Ba2FeTaO6 in Fm-3m, Ni substituting for Fe, 1 in 4
functional: r2SCAN+rVV10
remark: not the ground state
substitution energy: 2.1 eV